Crystal, Symmetry, System, Theory, Remark, Result
ordered In0.5Al0.5P, #115, "Zn-for-In substitution, each chemical potential set to the energy per atom of the pure element", rev-vdW-DF2 with HSE06 band edges, not checked against measurements, ΔH_f (E_F = E_VBM + E_g/2) -0.10 eV; preferred defect charge q with the electron chemical potential at mid-gap -1 e
rhombohedral BaTiO3, -, "In-for-Ti substitution, each chemical potential set to the energy per atom of the pure element", HSE06, a hybrid suits this metal reservoir poorly; not checked against measurements, ΔH_f (E_F = E_VBM + E_g/2) 5.62 eV; preferred defect charge q with the electron chemical potential at mid-gap -1 e; energy of formation for net charge +1 with the electron chemical potential at the VBM 6.42 eV; energy of formation for net charge -1 with the electron chemical potential at the VBM 7.69 eV
ordered Mg0.5Zn0.5Se, #115, "Ga-for-Mg substitution, ordered alloy, elemental reference states for all atomic chemical potentials", r2SCAN+rVV10 with HSE06 band edges, not checked against measurements, ΔH_f (E_F = E_VBM + E_g/2) 1.45 eV; preferred defect charge q with the electron chemical potential at mid-gap 1 e
ordered GeSe0.25S0.75, #2, "Sb-for-Se substitution, ordered alloy, elemental reference states for all atomic chemical potentials", rev-vdW-DF2 with HSE06 band edges, not checked against measurements, ΔH_f (E_F = E_VBM + E_g/2) 1.43 eV; preferred defect charge q with the electron chemical potential at mid-gap -1 e
cuprite (Cu2O), -, "vanadium-for-Cu substitution, each chemical potential set to the energy per atom of the pure element", rev-vdW-DF2 with HSE06 band edges, not checked against measurements, ΔH_f (E_F = E_VBM + E_g/2) 0.14 eV; preferred defect charge q with the electron chemical potential at mid-gap 1 e
ordered Mg0.75Cd0.25Te, #215, "Sb-for-Cd substitution, ordered alloy, elemental reference states for all atomic chemical potentials", r2SCAN+rVV10 with HSE06 band edges, not checked against measurements, ΔH_f (E_F = E_VBM + E_g/2) 2.17 eV; preferred defect charge q with the electron chemical potential at mid-gap 1 e
HfO2, P42/nmc, "vanadium (V, which isn't a vacancy) on Hf's site, with the pure elements as reservoirs", rev-vdW-DF2 with HSE06 band edges, not checked against measurements, ΔH_f (E_F = E_VBM + E_g/2) 4.16 eV; preferred defect charge q with the electron chemical potential at mid-gap 0.00 e
MgAl2O4 spinel, Fd-3m, "Ir on Mg's site, with the pure elements as reservoirs", HSE06, a hybrid suits this metal reservoir poorly; not checked against measurements, ΔH_f (E_F = E_VBM + E_g/2) 8.50 eV; preferred defect charge q with the electron chemical potential at mid-gap 0.00 e; energy of formation for net charge +3 with the electron chemical potential at the VBM 2.28 eV; energy of formation for net charge +2 with the electron chemical potential at the VBM 3.46 eV; energy of formation for net charge +1 with the electron chemical potential at the VBM 5.50 eV; energy of formation for net charge 0 with the electron chemical potential at the VBM 8.50 eV
rhombohedral Bi2Te3, #166, "interstitial Ta, each chemical potential set to the energy per atom of the pure element", HSE06, a lower state may be missing; a hybrid suits this metal reservoir poorly; not checked against measurements, ΔH_f (E_F = E_VBM + E_g/2) 1.28 eV; preferred defect charge q with the electron chemical potential at mid-gap 3 e; energy of formation for net charge +4 with the electron chemical potential at the VBM -0.31 eV; energy of formation for net charge +3 with the electron chemical potential at the VBM -0.01 eV; energy of formation for net charge +2 with the electron chemical potential at the VBM 0.63 eV; energy of formation for net charge +1 with the electron chemical potential at the VBM 1.45 eV
PbZrO3, Pbam, "interstitial Au, with the pure elements as reservoirs", rev-vdW-DF2 with HSE06 band edges, a lower state may be missing; not checked against measurements, ΔH_f (E_F = E_VBM + E_g/2) 2.85 eV; preferred defect charge q with the electron chemical potential at mid-gap 1 e
rhombohedral MoS2, -, "Ag-for-Mo substitution, each chemical potential set to the energy per atom of the pure element", HSE06, a hybrid suits this metal reservoir poorly; not checked against measurements, ΔH_f (E_F = E_VBM + E_g/2) 7.19 eV; preferred defect charge q with the electron chemical potential at mid-gap -1 e; energy of formation for net charge 0 with the electron chemical potential at the VBM 7.44 eV; energy of formation for net charge -1 with the electron chemical potential at the VBM 7.84 eV
B-Nb2O5, -, "interstitial Co, each chemical potential set to the energy per atom of the pure element", HSE06, a lower state may be missing; a hybrid suits this metal reservoir poorly; not checked against measurements, ΔH_f (E_F = E_VBM + E_g/2) -2.68 eV; preferred defect charge q with the electron chemical potential at mid-gap 2 e; energy of formation for net charge +4 with the electron chemical potential at the VBM -9.13 eV; energy of formation for net charge +3 with the electron chemical potential at the VBM -8.45 eV; energy of formation for net charge +2 with the electron chemical potential at the VBM -6.76 eV; energy of formation for net charge +1 with the electron chemical potential at the VBM -3.13 eV
cubic CdTe, -, "Sr-for-Cd substitution, each chemical potential set to the energy per atom of the pure element", r2SCAN+rVV10 with HSE06 band edges, not checked against measurements, ΔH_f (E_F = E_VBM + E_g/2) -1.76 eV; preferred defect charge q with the electron chemical potential at mid-gap 0.00 e
ordered Hf0.5Zr0.5O2, #65, "P-for-O substitution, 4g site coordinated to 1 Hf and 2 Zr atoms, average bond length 2.10 Å, assuming pure elemental reservoirs", r2SCAN with HSE06 band edges, an unsure finite-size correction; not checked against measurements, ΔH_f (E_F = E_VBM + E_g/2) 5.73 eV; preferred defect charge q with the electron chemical potential at mid-gap 5 e
Aurivillius-phase SrBi2Ta2O9, Cmc21, "Si on Bi's site, with the pure elements as reservoirs", r2SCAN with HSE06 band edges, not checked against measurements, ΔH_f (E_F = E_VBM + E_g/2) -3.48 eV; preferred defect charge q with the electron chemical potential at mid-gap 1 e
Ga3AlP4, P-43m, "Mn on Ga's site, an ordered alloy, with the pure elements as reservoirs", rev-vdW-DF2 with HSE06 band edges, not checked against measurements, ΔH_f (E_F = E_VBM + E_g/2) 1.09 eV; preferred defect charge q with the electron chemical potential at mid-gap -1 e
rocksalt PbS, -, "Si-for-S substitution, each chemical potential set to the energy per atom of the pure element", rev-vdW-DF2 with HSE06 band edges, not checked against measurements, ΔH_f (E_F = E_VBM + E_g/2) 2.97 eV; preferred defect charge q with the electron chemical potential at mid-gap -2 e
ordered In0.25Al0.75As, #215, "interstitial Zn, ordered alloy, elemental reference states for all atomic chemical potentials", HSE06, a lower state may be missing; not checked against measurements, ΔH_f (E_F = E_VBM + E_g/2) 2.02 eV; preferred defect charge q with the electron chemical potential at mid-gap 2 e; energy of formation for net charge +2 with the electron chemical potential at the VBM -0.13 eV; energy of formation for net charge 0 with the electron chemical potential at the VBM 2.59 eV
ordered Mg0.5Zn0.5O, #26, "interstitial N, ordered alloy, elemental reference states for all atomic chemical potentials", r2SCAN with HSE06 band edges, a lower state may be missing; not checked against measurements, ΔH_f (E_F = E_VBM + E_g/2) 3.75 eV; preferred defect charge q with the electron chemical potential at mid-gap 1 e
ordered Ga0.5Al0.5Sb, #115, "Li-for-Ga substitution, ordered alloy, elemental reference states for all atomic chemical potentials", r2SCAN+rVV10 with HSE06 band edges, not checked against measurements, ΔH_f (E_F = E_VBM + E_g/2) 0.58 eV; preferred defect charge q with the electron chemical potential at mid-gap -2 e
cubic Dy2O3, -, "Ce-for-Dy substitution, Wyckoff 8a site with 6 O neighbours, mean distance 2.28 Å, chemical potentials set to the elemental phases", r2SCAN with HSE06 band edges, the guest's 4f shell is frozen; not checked against measurements, ΔH_f (E_F = E_VBM + E_g/2) -0.29 eV; preferred defect charge q with the electron chemical potential at mid-gap 1 e
stibnite Sb2S3, Pnma, "interstitial N, with the pure elements as reservoirs", HSE06, a lower state may be missing; not checked against measurements, ΔH_f (E_F = E_VBM + E_g/2) 2.12 eV; preferred defect charge q with the electron chemical potential at mid-gap -1 e; energy of formation for net charge +4 with the electron chemical potential at the VBM 0.36 eV; energy of formation for net charge +3 with the electron chemical potential at the VBM 0.79 eV; energy of formation for net charge -1 with the electron chemical potential at the VBM 3.04 eV; energy of formation for net charge -3 with the electron chemical potential at the VBM 5.71 eV
BiSbTe3, P2/m, "Hf on Sb's site, an ordered alloy, with the pure elements as reservoirs", r2SCAN+rVV10 with HSE06 band edges, an unsure finite-size correction; not checked against measurements, ΔH_f (E_F = E_VBM + E_g/2) -2.00 eV; preferred defect charge q with the electron chemical potential at mid-gap 1 e
ordered Mg0.125Zn0.875Se, #216, "La-for-Zn substitution, ordered alloy, 4b site with 4 Se nearest neighbors at an average distance of 2.47 Å, chemical potentials set to those of the pure elements", rev-vdW-DF2 with HSE06 band edges, not converged with the cell's size; not checked against measurements, ΔH_f (E_F = E_VBM + E_g/2) -1.49 eV; preferred defect charge q with the electron chemical potential at mid-gap 1 e
ordered Ga0.25Al0.75P, #215, "Sr-for-Ga substitution, ordered alloy, elemental reference states for all atomic chemical potentials", rev-vdW-DF2 with HSE06 band edges, not converged with the cell's size; not checked against measurements, ΔH_f (E_F = E_VBM + E_g/2) 1.31 eV; preferred defect charge q with the electron chemical potential at mid-gap -1 e
ordered In0.25Al0.75P, #215, "Co-for-Al substitution, ordered alloy, elemental reference states for all atomic chemical potentials", HSE06, a hybrid suits this metal reservoir poorly; not checked against measurements, ΔH_f (E_F = E_VBM + E_g/2) 1.20 eV; preferred defect charge q with the electron chemical potential at mid-gap -1 e; energy of formation for net charge +1 with the electron chemical potential at the VBM 1.90 eV; energy of formation for net charge 0 with the electron chemical potential at the VBM 2.02 eV; energy of formation for net charge -1 with the electron chemical potential at the VBM 2.40 eV
B-Ta2O5, -, "Pd-for-Ta substitution, each chemical potential set to the energy per atom of the pure element", r2SCAN with HSE06 band edges, not checked against measurements, ΔH_f (E_F = E_VBM + E_g/2) 10.16 eV; preferred defect charge q with the electron chemical potential at mid-gap -1 e